| crystal | symmetry | system | theory | remark | result |
|---|---|---|---|---|---|
| indium gallium zinc oxide | R3m, #160 | Co dopant on an In site (Co<sub>In</sub>), ordered model, neutral, 1e20 defects/cm³ | PBEsol (partly with r²SCAN force constants) + T-matrix and Boltzmann transport | the same calculation in r2SCAN missed its lab check; the real, disordered material conducts heat much less well | average inverse relaxation time for phonon-defect scattering at 0.5 THz 0.0097 ns⁻¹; average inverse relaxation time for phonon-defect scattering at 1 THz 0.16 ns⁻¹; average inverse relaxation time for phonon-defect scattering at 1.5 THz 0.87 ns⁻¹; average inverse relaxation time for phonon-defect scattering at 2 THz 2.4 ns⁻¹; average inverse relaxation time for phonon-defect scattering at 3 THz 19 ns⁻¹; average inverse relaxation time for phonon-defect scattering at 4 THz 44 ns⁻¹ |
| diamond-cubic Ge | Fd-3m | Be on Ge's site, charge -2, no free-carrier scattering, 1e20 defects/cm³ | PBEsol (partly with r²SCAN force constants) + T-matrix and Boltzmann transport | the same calculation in r2SCAN missed its lab check on dopants that give free carriers; from a small supercell, whose images affect the defect strongly; the host's gap nearly or wholly closes in this functional | average inverse relaxation time for phonon-defect scattering at 0.5 THz 0.026 ns⁻¹; average inverse relaxation time for phonon-defect scattering at 1 THz 0.47 ns⁻¹; average inverse relaxation time for phonon-defect scattering at 1.5 THz 3.4 ns⁻¹; average inverse relaxation time for phonon-defect scattering at 2 THz 15 ns⁻¹; average inverse relaxation time for phonon-defect scattering at 3 THz 45 ns⁻¹; average inverse relaxation time for phonon-defect scattering at 4 THz 18 ns⁻¹ |
| 3C-SiC | F-43m | O on C's site, charge +2, no free-carrier scattering, 1e20 defects/cm³ | HSE06 (partly with r²SCAN force constants) + T-matrix and Boltzmann transport | the same calculation in r2SCAN missed its lab check on dopants that give free carriers; the defect's scattering is probably a little low | average inverse relaxation time for phonon-defect scattering at 2 THz 0.14 ns⁻¹; average inverse relaxation time for phonon-defect scattering at 3 THz 0.97 ns⁻¹; average inverse relaxation time for phonon-defect scattering at 4 THz 5.1 ns⁻¹; average inverse relaxation time for phonon-defect scattering at 6 THz 230 ns⁻¹; average inverse relaxation time for phonon-defect scattering at 8 THz 54 ns⁻¹; average inverse relaxation time for phonon-defect scattering at 12 THz 69 ns⁻¹ |
| zinc-blende GeSi | F-43m | Er on Si's site, ordered model, charge +1, Er relaxed off the site, no free-carrier scattering, 1e20 defects/cm³ | HSE06 (partly with r²SCAN force constants) + T-matrix and Boltzmann transport | the same calculation in r2SCAN missed its lab check on dopants that give free carriers; rough, as its electronic state depends on the k-points; the real, disordered material conducts heat much less well | average inverse relaxation time for phonon-defect scattering at 0.5 THz 0.13 ns⁻¹; average inverse relaxation time for phonon-defect scattering at 1 THz 6.6 ns⁻¹; average inverse relaxation time for phonon-defect scattering at 1.5 THz 66 ns⁻¹; average inverse relaxation time for phonon-defect scattering at 2 THz 62 ns⁻¹; average inverse relaxation time for phonon-defect scattering at 3 THz 150 ns⁻¹; average inverse relaxation time for phonon-defect scattering at 4 THz 120 ns⁻¹ |
| cubic boron nitride | - | Hf dopant on a B site (Hf<sub>B</sub>), charge +1, no free-carrier scattering, 1e20 defects/cm³ | r²SCAN + T-matrix and Boltzmann transport | this method missed its lab check on dopants that give free carriers; the defect's scattering is probably a little low | average inverse relaxation time for phonon-defect scattering at 3 THz 82 ns⁻¹; average inverse relaxation time for phonon-defect scattering at 4 THz 770 ns⁻¹; average inverse relaxation time for phonon-defect scattering at 6 THz 59 ns⁻¹; average inverse relaxation time for phonon-defect scattering at 8 THz 61 ns⁻¹; average inverse relaxation time for phonon-defect scattering at 12 THz 110 ns⁻¹; average inverse relaxation time for phonon-defect scattering at 16 THz 130 ns⁻¹ |
| cubic diamond (C) | - | Mn on C's site, charge +1, 2 unpaired electrons, no free-carrier scattering, 1e20 defects/cm³ | HSE06 (partly with r²SCAN force constants) + T-matrix and Boltzmann transport | the same calculation in r2SCAN missed its lab check on dopants that give free carriers; leaves out scattering by the defect's spin or reorientation; from a small supercell, whose images affect the defect strongly | average inverse relaxation time for phonon-defect scattering at 4 THz 2.1 ns⁻¹; average inverse relaxation time for phonon-defect scattering at 6 THz 180 ns⁻¹; average inverse relaxation time for phonon-defect scattering at 8 THz 120 ns⁻¹; average inverse relaxation time for phonon-defect scattering at 12 THz 56 ns⁻¹; average inverse relaxation time for phonon-defect scattering at 16 THz 130 ns⁻¹; average inverse relaxation time for phonon-defect scattering at 24 THz 120 ns⁻¹ |
| cubic gallium(III) arsenide | - | interstitial Al (Al<sub>i</sub>), charge +3, no free-carrier scattering, 1e20 defects/cm³ | PBEsol (partly with r²SCAN force constants) + T-matrix and Boltzmann transport | the same calculation in r2SCAN missed its lab check on dopants that give free carriers; the defect's scattering is probably a little low | average inverse relaxation time for phonon-defect scattering at 0.5 THz 0.014 ns⁻¹; average inverse relaxation time for phonon-defect scattering at 1 THz 0.45 ns⁻¹; average inverse relaxation time for phonon-defect scattering at 1.5 THz 16 ns⁻¹; average inverse relaxation time for phonon-defect scattering at 2 THz 74 ns⁻¹; average inverse relaxation time for phonon-defect scattering at 3 THz 56 ns⁻¹; average inverse relaxation time for phonon-defect scattering at 4 THz 310 ns⁻¹ |
| corundum (aluminum oxide) | - | Au dopant on an Al site (Au<sub>Al</sub>), charge +2, no free-carrier scattering, 1e20 defects/cm³ | HSE06 (partly with r²SCAN force constants) + T-matrix and Boltzmann transport | the same calculation in r2SCAN missed its lab check on dopants that give free carriers; the defect's scattering is probably a little low | average inverse relaxation time for phonon-defect scattering at 2 THz 4.7 ns⁻¹; average inverse relaxation time for phonon-defect scattering at 3 THz 42 ns⁻¹; average inverse relaxation time for phonon-defect scattering at 4 THz 290 ns⁻¹; average inverse relaxation time for phonon-defect scattering at 6 THz 210 ns⁻¹; average inverse relaxation time for phonon-defect scattering at 8 THz 150 ns⁻¹; average inverse relaxation time for phonon-defect scattering at 12 THz 160 ns⁻¹ |
| baddeleyite-type hafnia | - | interstitial Ni (Ni<sub>i</sub>), charge +2, no free-carrier scattering, 1e20 defects/cm³ | r²SCAN + T-matrix and Boltzmann transport | this method missed its lab check on dopants that give free carriers; the defect's scattering is probably a little low; the host's anharmonic force constants fit less well than usual | average inverse relaxation time for phonon-defect scattering at 1.5 THz 3.3 ns⁻¹; average inverse relaxation time for phonon-defect scattering at 2 THz 8.2 ns⁻¹; average inverse relaxation time for phonon-defect scattering at 3 THz 42 ns⁻¹; average inverse relaxation time for phonon-defect scattering at 4 THz 73 ns⁻¹; average inverse relaxation time for phonon-defect scattering at 6 THz 110 ns⁻¹; average inverse relaxation time for phonon-defect scattering at 8 THz 93 ns⁻¹ |
| zinc-blende GaSb | F-43m | Ge on Sb's site, charge -1, no free-carrier scattering, 1e20 defects/cm³ | PBEsol (partly with r²SCAN force constants) + T-matrix and Boltzmann transport | the same calculation in r2SCAN missed its lab check on dopants that give free carriers; the defect's scattering is probably a little low; the host's gap nearly or wholly closes in this functional | average inverse relaxation time for phonon-defect scattering at 0.5 THz 0.014 ns⁻¹; average inverse relaxation time for phonon-defect scattering at 1 THz 0.40 ns⁻¹; average inverse relaxation time for phonon-defect scattering at 1.5 THz 6.6 ns⁻¹; average inverse relaxation time for phonon-defect scattering at 2 THz 10 ns⁻¹; average inverse relaxation time for phonon-defect scattering at 3 THz 3.7 ns⁻¹ |
| zinc-blende indium(III) arsenide | - | Sn dopant on an In site (Sn<sub>In</sub>), charge +1, no free-carrier scattering, 1e20 defects/cm³ | r²SCAN + T-matrix and Boltzmann transport | this method missed its lab check on dopants that give free carriers; the defect's scattering is probably a little low; the host's gap nearly or wholly closes in this functional | average inverse relaxation time for phonon-defect scattering at 0.5 THz 0.0062 ns⁻¹; average inverse relaxation time for phonon-defect scattering at 1 THz 0.20 ns⁻¹; average inverse relaxation time for phonon-defect scattering at 1.5 THz 8.9 ns⁻¹; average inverse relaxation time for phonon-defect scattering at 2 THz 12 ns⁻¹ |
| cubic boron arsenide | F-43m, #216 | H dopant on an As site (H<sub>As</sub>), charge -1, 1 unpaired electron, H relaxed off the site, no free-carrier scattering, 1e20 defects/cm³ | HSE06 (partly with r²SCAN force constants) + T-matrix and Boltzmann transport | the same calculation in r2SCAN missed its lab check on dopants that give free carriers; leaves out scattering by the defect's spin or reorientation | average inverse relaxation time for phonon-defect scattering at 1.5 THz 1.2 ns⁻¹; average inverse relaxation time for phonon-defect scattering at 2 THz 4.0 ns⁻¹; average inverse relaxation time for phonon-defect scattering at 3 THz 26 ns⁻¹; average inverse relaxation time for phonon-defect scattering at 4 THz 95 ns⁻¹; average inverse relaxation time for phonon-defect scattering at 6 THz 89 ns⁻¹; average inverse relaxation time for phonon-defect scattering at 8 THz 91 ns⁻¹ |